Relaxed structures from a DFT study of Cu at the coincidence interface of Mo(110) with Ti(0001)

They can include metastable forms and reference structures, such as a clean host or a free molecule. Learned potentials proposed many of the starting structures, and made any amorphous part.

A periodic cell (CuMo90Ti56), relaxed in r2SCAN with the first 29 atoms held:
147
Lattice="0 7.7175 0 -13.6428 0 0 -0.4604 0.2847 22.5876" pbc="T T T"
Ti -8.291 3.054 19.287
Ti -9.329 5.986 19.28
Ti -10.351 1.197 19.369
Ti -13.25 1.734 19.386
Ti -2.464 1.994 19.376
Ti -5.329 2.305 19.384
Ti -11.328 4.028 19.397
Ti -0.557 4.403 19.378
Ti -3.414 4.654 19.372
Ti -6.286 5.035 19.383
Ti -12.299 6.763 19.404
Ti -1.513 7.059 19.379
Ti -4.371 7.33 19.373
Ti -7.268 7.846 19.357
Mo -0.627 0.633 21.62
Mo -8.83 0.688 21.631
Mo -3.367 0.73 21.611
Mo -9.736 3.237 21.642
Mo -1.538 3.235 21.611
Mo -4.283 3.332 21.618
Mo -13.357 5.752 21.632
Mo -2.453 5.841 21.608
Mo -7.922 5.859 21.638
Mo -5.194 5.923 21.632
Mo -11.559 0.61 21.684
Mo -6.092 0.772 21.662
Mo -12.452 3.169 21.651
Mo -7.003 3.317 21.664
Mo -10.648 5.784 21.671
Mo -4.738 1.71 1.25
Mo -2.009 1.692 1.231
Mo -0.189 4.249 1.238
Mo -2.918 4.274 1.232
Mo -3.829 6.85 1.24
Mo -1.099 6.829 1.233
Mo -12.923 1.675 1.252
Mo -10.179 1.664 1.286
Mo -7.47 1.707 1.297
Mo -11.093 4.235 1.27
Mo -8.371 4.264 1.304
Mo -5.651 4.288 1.259
Mo -12.012 6.813 1.263
Mo -9.273 6.818 1.302
Mo -6.563 6.86 1.276
Mo -11.118 0.401 3.487
Mo -8.377 0.403 3.493
Mo -5.644 0.405 3.489
Mo -2.926 0.408 3.475
Mo -0.206 0.398 3.474
Mo -12.028 2.969 3.478
Mo -9.294 2.978 3.495
Mo -6.552 2.976 3.493
Mo -3.834 2.983 3.478
Mo -1.115 2.975 3.473
Mo -12.937 5.54 3.476
Mo -10.207 5.549 3.49
Mo -7.463 5.546 3.495
Mo -2.022 5.549 3.47
Mo -4.738 5.555 3.48
Mo -12.951 1.686 5.708
Mo -10.212 1.687 5.707
Mo -7.477 1.692 5.721
Mo -4.752 1.695 5.725
Mo -2.032 1.687 5.716
Mo -11.126 4.258 5.712
Mo -8.387 4.262 5.715
Mo -5.661 4.267 5.727
Mo -2.939 4.263 5.718
Mo -0.219 4.259 5.706
Mo -12.042 6.831 5.706
Mo -9.3 6.833 5.716
Mo -6.566 6.839 5.721
Mo -3.845 6.837 5.722
Mo -1.125 6.833 5.712
Mo -11.13 0.392 7.92
Mo -8.395 0.416 7.919
Mo -0.219 0.385 7.936
Mo -12.045 2.96 7.907
Mo -9.308 2.98 7.925
Mo -1.129 2.964 7.941
Mo -12.952 5.541 7.926
Mo -10.223 5.546 7.915
Mo -2.04 5.542 7.947
Mo -7.496 5.559 7.947
Mo -5.678 0.415 7.959
Mo -2.947 0.401 7.954
Mo -6.587 2.995 7.957
Mo -3.86 2.98 7.957
Mo -4.767 5.558 7.958
Mo -12.949 1.63 10.131
Mo -10.222 1.674 10.125
Mo -11.14 4.221 10.085
Mo -0.224 4.23 10.136
Mo -8.438 4.305 10.146
Mo -12.03 6.781 10.13
Mo -9.329 6.851 10.125
Mo -4.781 1.724 10.162
Mo -2.046 1.673 10.152
Mo -7.517 1.753 10.167
Mo -5.699 4.315 10.169
Mo -2.957 4.265 10.159
Mo -1.132 6.799 10.155
Mo -6.611 6.887 10.164
Mo -3.869 6.85 10.164
Ti -12.085 2.75 12.261
Cu -10.346 5.524 12.261
Ti -11.088 0.24 12.367
Ti -13.815 0.265 12.368
Ti -2.941 0.401 12.396
Ti -5.712 0.529 12.402
Ti -8.442 0.665 12.393
Ti -1.109 2.895 12.381
Ti -3.87 3.022 12.398
Ti -9.452 3.162 12.427
Ti -6.669 3.162 12.422
Ti -12.898 5.366 12.356
Ti -2.02 5.501 12.416
Ti -4.826 5.628 12.422
Ti -7.645 5.761 12.38
Ti -13.149 1.606 14.709
Ti -2.421 1.993 14.73
Ti -5.287 2.385 14.75
Ti -11.287 3.862 14.728
Ti -0.466 4.34 14.725
Ti -3.398 4.663 14.749
Ti -6.321 5.115 14.739
Ti -9.301 6.007 14.712
Ti -12.224 6.645 14.723
Ti -1.442 7.037 14.738
Ti -10.226 1.2 14.828
Ti -4.324 7.377 14.752
Ti -7.226 7.86 14.787
Ti -8.152 2.989 14.867
Ti -0.925 2.655 17.031
Ti -9.695 4.117 17.001
Ti -1.892 5.377 17.038
Ti -4.779 5.763 17.046
Ti -10.702 6.998 17.028
Ti -2.852 0.359 17.053
Ti -5.716 0.755 17.053
Ti -8.599 1.228 17.078
Ti -11.689 2.143 17.063
Ti -3.804 3.045 17.065
Ti -6.603 3.479 17.082
Ti -12.621 4.914 17.068
Ti -7.629 6.179 17.051
Ti -13.592 7.648 17.06

A periodic cell (CuMo89Ti56), relaxed in r2SCAN with the first 29 atoms held:
146
Lattice="0 7.7175 0 -13.6428 0 0 -0.4604 0.2847 22.5876" pbc="T T T"
Ti -8.291 3.054 19.287
Ti -9.329 5.986 19.28
Ti -10.351 1.197 19.369
Ti -13.25 1.734 19.386
Ti -2.464 1.994 19.376
Ti -5.329 2.305 19.384
Ti -11.328 4.028 19.397
Ti -0.557 4.403 19.378
Ti -3.414 4.654 19.372
Ti -6.286 5.035 19.383
Ti -12.299 6.763 19.404
Ti -1.513 7.059 19.379
Ti -4.371 7.33 19.373
Ti -7.268 7.846 19.357
Mo -0.627 0.633 21.62
Mo -8.83 0.688 21.631
Mo -3.367 0.73 21.611
Mo -9.736 3.237 21.642
Mo -1.538 3.235 21.611
Mo -4.283 3.332 21.618
Mo -13.357 5.752 21.632
Mo -2.453 5.841 21.608
Mo -7.922 5.859 21.638
Mo -5.194 5.923 21.632
Mo -11.559 0.61 21.684
Mo -6.092 0.772 21.662
Mo -12.452 3.169 21.651
Mo -7.003 3.317 21.664
Mo -10.648 5.784 21.671
Mo -1.997 1.694 1.236
Mo -2.907 4.275 1.235
Mo -0.177 4.25 1.242
Mo -1.088 6.831 1.236
Mo -3.816 6.851 1.243
Mo -12.911 1.676 1.253
Mo -10.167 1.667 1.287
Mo -7.458 1.71 1.298
Mo -4.726 1.71 1.254
Mo -11.081 4.238 1.271
Mo -8.36 4.267 1.306
Mo -5.639 4.288 1.26
Mo -12 6.816 1.265
Mo -9.262 6.822 1.302
Mo -6.551 6.862 1.28
Mo -11.096 0.404 3.493
Mo -8.356 0.409 3.497
Mo -5.621 0.41 3.49
Mo -2.902 0.41 3.481
Mo -0.182 0.399 3.481
Mo -12.006 2.971 3.485
Mo -9.274 2.982 3.499
Mo -6.529 2.981 3.496
Mo -3.808 2.989 3.483
Mo -1.091 2.977 3.478
Mo -12.917 5.541 3.478
Mo -10.187 5.553 3.497
Mo -7.439 5.553 3.493
Mo -4.715 5.559 3.487
Mo -1.995 5.551 3.48
Mo -12.917 1.693 5.718
Mo -10.183 1.694 5.714
Mo -7.445 1.697 5.721
Mo -4.715 1.699 5.728
Mo -1.993 1.69 5.725
Mo -11.098 4.27 5.716
Mo -8.352 4.267 5.707
Mo -5.626 4.275 5.727
Mo -2.899 4.266 5.725
Mo -0.173 4.258 5.73
Mo -12.011 6.839 5.707
Mo -9.266 6.834 5.716
Mo -3.808 6.841 5.726
Mo -1.087 6.833 5.722
Mo -6.543 6.851 5.734
Mo -11.088 0.376 7.91
Mo -8.4 0.456 7.945
Mo -11.96 2.936 7.948
Mo -9.271 3.016 7.905
Mo -6.541 3.009 7.947
Mo -12.898 5.524 7.944
Mo -10.181 5.554 7.903
Mo -7.459 5.587 7.94
Mo -5.631 0.427 7.952
Mo -2.897 0.405 7.97
Mo -0.17 0.384 7.955
Mo -3.81 2.987 7.968
Mo -1.079 2.965 7.957
Mo -1.99 5.542 7.968
Mo -4.718 5.569 7.964
Mo -12.927 1.614 10.109
Cu -10.179 1.7 10.099
Mo -7.43 1.782 10.096
Mo -13.79 4.191 10.147
Mo -11.085 4.272 10.149
Mo -8.386 4.287 10.133
Mo -11.966 6.824 10.14
Mo -6.567 6.925 10.135
Mo -4.723 1.744 10.167
Mo -1.995 1.658 10.172
Mo -2.899 4.255 10.175
Mo -5.645 4.353 10.155
Mo -9.262 6.842 10.15
Mo -1.07 6.763 10.171
Mo -3.82 6.867 10.172
Ti -8.669 1.141 12.313
Ti -11.707 2.237 12.337
Ti -2.892 0.38 12.413
Ti -5.763 0.64 12.401
Ti -0.969 2.758 12.411
Ti -3.837 3.038 12.409
Ti -6.705 3.316 12.374
Ti -12.717 5.037 12.415
Ti -1.938 5.437 12.413
Ti -4.801 5.687 12.406
Ti -7.673 6.078 12.407
Ti -13.645 7.798 12.399
Ti -9.668 4.137 12.535
Ti -10.722 7.003 12.542
Ti -7.362 0.266 14.679
Ti -10.33 1.096 14.655
Ti -13.218 1.588 14.728
Ti -2.468 2.007 14.731
Ti -5.358 2.449 14.709
Ti -8.283 3.044 14.706
Ti -11.362 3.825 14.71
Ti -0.561 4.31 14.742
Ti -3.443 4.712 14.736
Ti -6.363 5.193 14.69
Ti -1.506 7.032 14.725
Ti -4.413 7.422 14.722
Ti -9.293 5.929 14.755
Ti -12.322 6.565 14.751
Ti -2.883 0.357 17.048
Ti -5.76 0.779 17.036
Ti -6.687 3.504 17.034
Ti -1.912 5.378 17.047
Ti -8.656 1.28 17.058
Ti -11.664 2.109 17.072
Ti -0.946 2.649 17.055
Ti -3.838 3.058 17.055
Ti -9.685 4.12 17.05
Ti -12.625 4.886 17.089
Ti -4.801 5.765 17.05
Ti -7.629 6.242 17.057
Ti -10.71 7.024 17.068
Ti -13.629 7.635 17.076

A periodic cell (CuMo89Ti56), relaxed in r2SCAN with the first 29 atoms held:
146
Lattice="0 7.7175 0 -13.6428 0 0 -0.4604 0.2847 22.5876" pbc="T T T"
Ti -8.291 3.054 19.287
Ti -9.329 5.986 19.28
Ti -10.351 1.197 19.369
Ti -13.25 1.734 19.386
Ti -2.464 1.994 19.376
Ti -5.329 2.305 19.384
Ti -11.328 4.028 19.397
Ti -0.557 4.403 19.378
Ti -3.414 4.654 19.372
Ti -6.286 5.035 19.383
Ti -12.299 6.763 19.404
Ti -1.513 7.059 19.379
Ti -4.371 7.33 19.373
Ti -7.268 7.846 19.357
Mo -0.627 0.633 21.62
Mo -8.83 0.688 21.631
Mo -3.367 0.73 21.611
Mo -9.736 3.237 21.642
Mo -1.538 3.235 21.611
Mo -4.283 3.332 21.618
Mo -13.357 5.752 21.632
Mo -2.453 5.841 21.608
Mo -7.922 5.859 21.638
Mo -5.194 5.923 21.632
Mo -11.559 0.61 21.684
Mo -6.092 0.772 21.662
Mo -12.452 3.169 21.651
Mo -7.003 3.317 21.664
Mo -10.648 5.784 21.671
Mo -1.997 1.692 1.236
Mo -0.177 4.248 1.242
Mo -2.908 4.272 1.233
Mo -3.816 6.848 1.244
Mo -1.088 6.827 1.238
Mo -12.912 1.673 1.252
Mo -10.169 1.664 1.288
Mo -7.458 1.706 1.297
Mo -4.727 1.708 1.253
Mo -11.084 4.235 1.272
Mo -8.363 4.265 1.307
Mo -5.641 4.286 1.262
Mo -12.001 6.813 1.266
Mo -9.263 6.82 1.303
Mo -6.552 6.86 1.28
Mo -11.101 0.398 3.494
Mo -8.359 0.404 3.499
Mo -5.623 0.405 3.491
Mo -2.905 0.406 3.478
Mo -0.184 0.394 3.479
Mo -12.007 2.967 3.488
Mo -9.274 2.978 3.495
Mo -6.532 2.977 3.495
Mo -3.809 2.981 3.483
Mo -1.093 2.969 3.475
Mo -12.916 5.536 3.483
Mo -10.189 5.548 3.498
Mo -7.445 5.547 3.496
Mo -1.996 5.545 3.48
Mo -4.716 5.552 3.487
Mo -12.919 1.686 5.723
Mo -10.186 1.687 5.711
Mo -7.448 1.689 5.717
Mo -4.715 1.694 5.725
Mo -1.985 1.679 5.734
Mo -11.097 4.255 5.713
Mo -8.368 4.265 5.727
Mo -5.629 4.269 5.727
Mo -2.9 4.258 5.726
Mo -0.183 4.253 5.717
Mo -12.015 6.83 5.715
Mo -9.276 6.828 5.719
Mo -6.538 6.838 5.726
Mo -3.807 6.835 5.724
Mo -1.092 6.829 5.719
Mo -11.078 0.393 7.928
Mo -8.376 0.425 7.921
Mo -5.631 0.416 7.948
Mo -11.993 2.948 7.935
Mo -9.282 2.983 7.91
Mo -6.543 2.996 7.94
Mo -12.921 5.497 7.914
Mo -10.224 5.56 7.946
Mo -7.467 5.574 7.939
Mo -13.785 0.35 7.976
Mo -2.9 0.397 7.964
Mo -3.81 2.979 7.965
Mo -1.081 2.951 7.968
Mo -1.991 5.534 7.966
Mo -4.719 5.557 7.961
Mo -12.911 1.604 10.127
Mo -7.446 1.758 10.101
Mo -11.076 4.198 10.148
Mo -8.366 4.286 10.123
Cu -12.033 6.75 10.12
Mo -6.541 6.916 10.133
Mo -10.2 1.63 10.159
Mo -4.726 1.741 10.161
Mo -1.972 1.664 10.168
Mo -13.775 4.223 10.155
Mo -5.643 4.341 10.15
Mo -2.897 4.257 10.178
Mo -9.261 6.825 10.166
Mo -1.091 6.769 10.152
Mo -3.823 6.866 10.169
Ti -13.627 7.791 12.34
Ti -2.871 0.393 12.401
Ti -5.742 0.652 12.395
Ti -8.659 1.198 12.425
Ti -11.741 2.274 12.433
Ti -0.981 2.766 12.412
Ti -3.839 3.041 12.402
Ti -6.702 3.339 12.376
Ti -12.656 5.033 12.415
Ti -1.915 5.456 12.402
Ti -4.795 5.697 12.408
Ti -7.688 6.081 12.39
Ti -10.702 7.072 12.434
Ti -9.701 4.148 12.517
Ti -7.314 0.267 14.699
Ti -10.353 1.083 14.712
Ti -13.247 1.587 14.729
Ti -2.479 2.019 14.735
Ti -5.372 2.461 14.704
Ti -8.292 3.093 14.715
Ti -0.54 4.325 14.728
Ti -3.431 4.721 14.727
Ti -6.361 5.203 14.692
Ti -9.333 5.986 14.729
Ti -12.293 6.588 14.687
Ti -1.494 7.041 14.715
Ti -4.396 7.441 14.72
Ti -11.356 3.836 14.755
Ti -2.874 0.363 17.046
Ti -5.748 0.785 17.04
Ti -6.681 3.508 17.038
Ti -1.914 5.381 17.046
Ti -4.8 5.776 17.044
Ti -7.637 6.246 17.046
Ti -8.658 1.289 17.055
Ti -11.67 2.118 17.087
Ti -0.943 2.663 17.053
Ti -3.843 3.065 17.051
Ti -9.685 4.14 17.053
Ti -12.634 4.906 17.087
Ti -10.716 7.023 17.066
Ti -13.619 7.639 17.061

A periodic cell (CuMo89Ti56), relaxed in r2SCAN with the first 29 atoms held:
146
Lattice="0 7.7175 0 -13.6428 0 0 -0.4604 0.2847 22.5876" pbc="T T T"
Ti -8.291 3.054 19.287
Ti -9.329 5.986 19.28
Ti -10.351 1.197 19.369
Ti -13.25 1.734 19.386
Ti -2.464 1.994 19.376
Ti -5.329 2.305 19.384
Ti -11.328 4.028 19.397
Ti -0.557 4.403 19.378
Ti -3.414 4.654 19.372
Ti -6.286 5.035 19.383
Ti -12.299 6.763 19.404
Ti -1.513 7.059 19.379
Ti -4.371 7.33 19.373
Ti -7.268 7.846 19.357
Mo -0.627 0.633 21.62
Mo -8.83 0.688 21.631
Mo -3.367 0.73 21.611
Mo -9.736 3.237 21.642
Mo -1.538 3.235 21.611
Mo -4.283 3.332 21.618
Mo -13.357 5.752 21.632
Mo -2.453 5.841 21.608
Mo -7.922 5.859 21.638
Mo -5.194 5.923 21.632
Mo -11.559 0.61 21.684
Mo -6.092 0.772 21.662
Mo -12.452 3.169 21.651
Mo -7.003 3.317 21.664
Mo -10.648 5.784 21.671
Mo -1.996 1.696 1.234
Mo -2.907 4.277 1.237
Mo -0.176 4.253 1.243
Mo -1.087 6.833 1.238
Mo -3.814 6.853 1.241
Mo -12.911 1.679 1.252
Mo -10.166 1.669 1.288
Mo -7.458 1.713 1.297
Mo -4.726 1.712 1.255
Mo -11.08 4.239 1.271
Mo -8.359 4.269 1.307
Mo -5.639 4.291 1.262
Mo -11.998 6.817 1.265
Mo -9.26 6.824 1.304
Mo -6.55 6.865 1.279
Mo -11.096 0.409 3.489
Mo -8.353 0.412 3.499
Mo -5.619 0.417 3.488
Mo -2.902 0.417 3.482
Mo -0.179 0.403 3.481
Mo -12.002 2.977 3.487
Mo -9.269 2.988 3.5
Mo -6.527 2.986 3.495
Mo -3.806 2.992 3.481
Mo -1.089 2.98 3.479
Mo -12.912 5.546 3.48
Mo -10.184 5.558 3.498
Mo -7.439 5.557 3.498
Mo -4.714 5.565 3.489
Mo -1.995 5.558 3.479
Mo -12.914 1.701 5.714
Mo -10.179 1.699 5.71
Mo -7.442 1.706 5.726
Mo -4.722 1.711 5.738
Mo -1.993 1.696 5.723
Mo -11.09 4.275 5.72
Mo -8.349 4.276 5.716
Mo -5.62 4.28 5.725
Mo -2.9 4.271 5.725
Mo -0.178 4.271 5.72
Mo -11.995 6.839 5.727
Mo -9.267 6.848 5.71
Mo -3.806 6.85 5.727
Mo -1.084 6.838 5.722
Mo -6.533 6.856 5.724
Mo -11.078 0.407 7.908
Mo -8.369 0.444 7.931
Mo -0.166 0.396 7.949
Mo -11.987 2.967 7.921
Mo -9.284 3.001 7.929
Mo -12.892 5.536 7.944
Mo -10.134 5.547 7.948
Mo -7.435 5.613 7.909
Mo -5.628 0.442 7.963
Mo -2.897 0.415 7.967
Mo -6.569 3.044 7.969
Mo -3.807 2.997 7.964
Mo -1.076 2.976 7.955
Mo -4.716 5.577 7.964
Mo -1.988 5.553 7.966
Mo -12.906 1.634 10.118
Mo -7.446 1.795 10.111
Mo -13.814 4.197 10.148
Cu -8.322 4.367 10.124
Mo -5.623 4.351 10.139
Mo -11.985 6.82 10.127
Mo -9.269 6.915 10.14
Mo -6.584 6.897 10.143
Mo -4.743 1.741 10.16
Mo -1.991 1.662 10.169
Mo -10.15 1.766 10.154
Mo -11.087 4.283 10.163
Mo -2.895 4.257 10.175
Mo -1.071 6.777 10.163
Mo -3.819 6.868 10.174
Ti -6.73 3.317 12.321
Ti -2.891 0.378 12.406
Ti -5.752 0.642 12.4
Ti -8.622 1.107 12.392
Ti -11.702 2.196 12.445
Ti -0.981 2.751 12.411
Ti -3.857 3.028 12.403
Ti -9.659 4.053 12.423
Ti -12.694 5.019 12.414
Ti -1.934 5.435 12.415
Ti -4.804 5.68 12.388
Ti -7.694 6.085 12.408
Ti -13.659 7.773 12.4
Ti -10.685 6.959 12.5
Ti -7.334 0.223 14.698
Ti -10.324 1.045 14.715
Ti -13.247 1.583 14.741
Ti -2.483 2.003 14.728
Ti -5.392 2.437 14.695
Ti -8.305 3.047 14.661
Ti -11.332 3.831 14.725
Ti -0.555 4.304 14.737
Ti -3.441 4.706 14.735
Ti -6.365 5.163 14.681
Ti -9.305 5.888 14.715
Ti -12.324 6.571 14.743
Ti -1.516 7.024 14.728
Ti -4.412 7.418 14.719
Ti -2.883 0.353 17.046
Ti -5.753 0.776 17.041
Ti -3.851 3.056 17.047
Ti -6.694 3.499 17.026
Ti -1.913 5.372 17.046
Ti -4.807 5.768 17.041
Ti -8.654 1.289 17.059
Ti -11.67 2.101 17.081
Ti -0.953 2.65 17.056
Ti -9.676 4.116 17.052
Ti -12.632 4.884 17.086
Ti -7.642 6.233 17.051
Ti -10.699 6.997 17.061
Ti -13.624 7.634 17.077

A periodic cell (CuMo89Ti56), relaxed in r2SCAN with the first 29 atoms held:
146
Lattice="0 7.7175 0 -13.6428 0 0 -0.4604 0.2847 22.5876" pbc="T T T"
Ti -8.291 3.054 19.287
Ti -9.329 5.986 19.28
Ti -10.351 1.197 19.369
Ti -13.25 1.734 19.386
Ti -2.464 1.994 19.376
Ti -5.329 2.305 19.384
Ti -11.328 4.028 19.397
Ti -0.557 4.403 19.378
Ti -3.414 4.654 19.372
Ti -6.286 5.035 19.383
Ti -12.299 6.763 19.404
Ti -1.513 7.059 19.379
Ti -4.371 7.33 19.373
Ti -7.268 7.846 19.357
Mo -0.627 0.633 21.62
Mo -8.83 0.688 21.631
Mo -3.367 0.73 21.611
Mo -9.736 3.237 21.642
Mo -1.538 3.235 21.611
Mo -4.283 3.332 21.618
Mo -13.357 5.752 21.632
Mo -2.453 5.841 21.608
Mo -7.922 5.859 21.638
Mo -5.194 5.923 21.632
Mo -11.559 0.61 21.684
Mo -6.092 0.772 21.662
Mo -12.452 3.169 21.651
Mo -7.003 3.317 21.664
Mo -10.648 5.784 21.671
Mo -1.997 1.688 1.233
Mo -0.176 4.243 1.242
Mo -2.906 4.267 1.236
Mo -3.816 6.844 1.242
Mo -1.087 6.823 1.238
Mo -12.912 1.668 1.254
Mo -10.169 1.659 1.287
Mo -7.459 1.702 1.298
Mo -4.726 1.702 1.253
Mo -11.083 4.229 1.272
Mo -8.362 4.259 1.306
Mo -5.64 4.281 1.261
Mo -11.999 6.808 1.264
Mo -9.263 6.813 1.303
Mo -6.551 6.853 1.276
Mo -11.098 0.389 3.494
Mo -8.357 0.393 3.493
Mo -5.622 0.397 3.49
Mo -2.9 0.396 3.481
Mo -0.183 0.384 3.478
Mo -12.005 2.956 3.486
Mo -9.274 2.967 3.499
Mo -6.531 2.966 3.492
Mo -3.808 2.972 3.483
Mo -1.089 2.96 3.481
Mo -12.916 5.527 3.481
Mo -10.19 5.537 3.499
Mo -7.443 5.537 3.497
Mo -4.714 5.545 3.485
Mo -1.997 5.538 3.477
Mo -12.916 1.668 5.715
Mo -10.182 1.668 5.713
Mo -7.453 1.679 5.728
Mo -4.716 1.68 5.724
Mo -1.991 1.669 5.726
Mo -11.101 4.244 5.716
Mo -8.36 4.242 5.719
Mo -2.898 4.247 5.723
Mo -0.182 4.242 5.719
Mo -5.626 4.253 5.726
Mo -12.008 6.818 5.723
Mo -9.269 6.817 5.709
Mo -6.536 6.822 5.72
Mo -3.804 6.822 5.722
Mo -1.077 6.808 5.733
Mo -11.081 0.359 7.923
Mo -8.371 0.4 7.913
Mo -5.625 0.401 7.944
Mo -12.006 2.906 7.914
Mo -9.312 2.978 7.941
Mo -6.546 2.98 7.94
Mo -10.17 5.525 7.922
Mo -7.461 5.556 7.932
Mo -2.897 0.383 7.966
Mo -0.167 0.356 7.963
Mo -1.08 2.939 7.964
Mo -3.806 2.963 7.964
Mo -12.873 5.475 7.969
Mo -4.719 5.541 7.955
Mo -1.988 5.519 7.964
Mo -12.867 1.621 10.144
Mo -7.45 1.714 10.103
Mo -13.82 4.158 10.141
Cu -11.104 4.157 10.127
Mo -8.342 4.255 10.142
Mo -5.632 4.319 10.147
Mo -11.995 6.735 10.123
Mo -6.539 6.896 10.114
Mo -10.161 1.604 10.152
Mo -1.98 1.639 10.178
Mo -4.727 1.734 10.158
Mo -2.907 4.251 10.172
Mo -9.289 6.77 10.161
Mo -3.81 6.846 10.167
Mo -1.055 6.765 10.165
Ti -12.68 5.092 12.326
Ti -2.898 0.388 12.406
Ti -5.76 0.663 12.382
Ti -11.706 2.285 12.445
Ti -0.968 2.789 12.405
Ti -3.85 3.042 12.409
Ti -6.728 3.371 12.385
Ti -9.716 4.256 12.442
Ti -1.927 5.452 12.404
Ti -4.8 5.708 12.401
Ti -7.698 6.141 12.395
Ti -13.682 7.8 12.413
Ti -8.722 1.348 12.465
Ti -10.753 7.204 12.484
Ti -7.339 0.324 14.695
Ti -13.238 1.61 14.737
Ti -2.476 2.031 14.726
Ti -5.391 2.479 14.697
Ti -8.345 3.171 14.712
Ti -11.347 3.875 14.682
Ti -0.539 4.341 14.719
Ti -3.443 4.737 14.725
Ti -6.358 5.242 14.689
Ti -9.351 6.014 14.717
Ti -12.314 6.593 14.729
Ti -1.526 7.046 14.736
Ti -4.419 7.465 14.718
Ti -10.364 1.107 14.76
Ti -2.886 0.376 17.048
Ti -5.758 0.794 17.04
Ti -3.849 3.073 17.048
Ti -6.689 3.527 17.032
Ti -1.915 5.385 17.046
Ti -4.801 5.789 17.044
Ti -7.648 6.263 17.038
Ti -8.657 1.311 17.065
Ti -11.678 2.145 17.09
Ti -0.957 2.671 17.055
Ti -9.701 4.165 17.057
Ti -12.639 4.907 17.076
Ti -10.714 7.034 17.075
Ti -13.623 7.655 17.073

A periodic cell (CuMo89Ti56), relaxed in r2SCAN with the first 29 atoms held:
146
Lattice="0 7.7175 0 -13.6428 0 0 -0.4604 0.2847 22.5876" pbc="T T T"
Ti -8.291 3.054 19.287
Ti -9.329 5.986 19.28
Ti -10.351 1.197 19.369
Ti -13.25 1.734 19.386
Ti -2.464 1.994 19.376
Ti -5.329 2.305 19.384
Ti -11.328 4.028 19.397
Ti -0.557 4.403 19.378
Ti -3.414 4.654 19.372
Ti -6.286 5.035 19.383
Ti -12.299 6.763 19.404
Ti -1.513 7.059 19.379
Ti -4.371 7.33 19.373
Ti -7.268 7.846 19.357
Mo -0.627 0.633 21.62
Mo -8.83 0.688 21.631
Mo -3.367 0.73 21.611
Mo -9.736 3.237 21.642
Mo -1.538 3.235 21.611
Mo -4.283 3.332 21.618
Mo -13.357 5.752 21.632
Mo -2.453 5.841 21.608
Mo -7.922 5.859 21.638
Mo -5.194 5.923 21.632
Mo -11.559 0.61 21.684
Mo -6.092 0.772 21.662
Mo -12.452 3.169 21.651
Mo -7.003 3.317 21.664
Mo -10.648 5.784 21.671
Mo -1.998 1.699 1.235
Mo -2.909 4.28 1.236
Mo -0.178 4.255 1.24
Mo -1.089 6.834 1.237
Mo -3.819 6.857 1.24
Mo -12.914 1.681 1.254
Mo -10.169 1.673 1.286
Mo -7.46 1.715 1.3
Mo -4.728 1.715 1.254
Mo -11.083 4.243 1.273
Mo -8.362 4.272 1.305
Mo -5.642 4.295 1.262
Mo -12.003 6.822 1.265
Mo -9.264 6.828 1.304
Mo -6.553 6.867 1.28
Mo -11.102 0.414 3.492
Mo -8.362 0.418 3.497
Mo -5.626 0.417 3.493
Mo -2.906 0.418 3.482
Mo -0.186 0.409 3.48
Mo -12.011 2.981 3.487
Mo -9.278 2.993 3.501
Mo -6.534 2.99 3.497
Mo -3.815 2.996 3.48
Mo -1.095 2.985 3.476
Mo -12.919 5.552 3.484
Mo -10.19 5.563 3.493
Mo -7.447 5.562 3.499
Mo -4.719 5.566 3.487
Mo -2.002 5.559 3.474
Mo -12.927 1.706 5.713
Mo -10.193 1.705 5.72
Mo -7.452 1.712 5.723
Mo -4.719 1.714 5.726
Mo -2.003 1.707 5.718
Mo -11.104 4.282 5.712
Mo -8.364 4.282 5.715
Mo -5.63 4.29 5.728
Mo -2.896 4.274 5.734
Mo -0.187 4.278 5.723
Mo -12.012 6.849 5.71
Mo -1.094 6.846 5.718
Mo -9.286 6.858 5.728
Mo -6.544 6.862 5.728
Mo -3.811 6.854 5.726
Mo -0.193 0.381 7.912
Mo -8.387 0.457 7.934
Mo -11.989 2.992 7.932
Mo -9.291 3.02 7.914
Mo -6.549 3.019 7.942
Mo -12.908 5.549 7.943
Mo -10.196 5.576 7.911
Mo -7.465 5.599 7.939
Mo -11.138 0.436 7.95
Mo -5.634 0.441 7.956
Mo -2.906 0.421 7.966
Mo -3.814 3.001 7.964
Mo -1.056 2.953 7.981
Mo -4.725 5.582 7.963
Mo -1.996 5.554 7.97
Cu -12.962 1.64 10.109
Mo -7.448 1.798 10.116
Mo -13.825 4.213 10.136
Mo -8.364 4.347 10.11
Mo -11.998 6.808 10.143
Mo -9.284 6.881 10.141
Mo -6.558 6.952 10.143
Mo -10.182 1.7 10.175
Mo -2.01 1.673 10.158
Mo -4.74 1.768 10.165
Mo -11.112 4.228 10.156
Mo -2.892 4.287 10.17
Mo -5.645 4.358 10.156
Mo -1.049 6.842 10.159
Mo -3.817 6.879 10.175
Ti -2.856 0.397 12.398
Ti -5.736 0.638 12.405
Ti -8.639 1.096 12.392
Ti -11.678 2.117 12.4
Ti -0.929 2.748 12.353
Ti -3.811 3.044 12.4
Ti -6.681 3.317 12.389
Ti -12.701 4.994 12.408
Ti -1.921 5.435 12.407
Ti -4.783 5.693 12.404
Ti -7.651 6.023 12.386
Ti -13.596 7.729 12.401
Ti -9.629 3.979 12.482
Ti -10.652 6.892 12.526
Ti -7.32 0.212 14.697
Ti -10.317 1.038 14.724
Ti -13.227 1.569 14.686
Ti -2.447 2.007 14.717
Ti -5.345 2.428 14.711
Ti -8.256 3.01 14.717
Ti -11.34 3.802 14.707
Ti -0.549 4.29 14.727
Ti -3.43 4.703 14.736
Ti -6.338 5.17 14.7
Ti -9.269 5.876 14.74
Ti -12.304 6.545 14.749
Ti -1.488 7.02 14.72
Ti -4.383 7.415 14.723
Ti -2.871 0.354 17.044
Ti -5.747 0.766 17.038
Ti -0.937 2.639 17.043
Ti -6.671 3.493 17.04
Ti -9.679 4.1 17.045
Ti -1.899 5.368 17.044
Ti -4.79 5.763 17.048
Ti -8.642 1.266 17.062
Ti -11.671 2.095 17.073
Ti -3.828 3.049 17.05
Ti -12.623 4.874 17.085
Ti -7.628 6.225 17.056
Ti -10.696 6.987 17.064
Ti -13.611 7.632 17.072
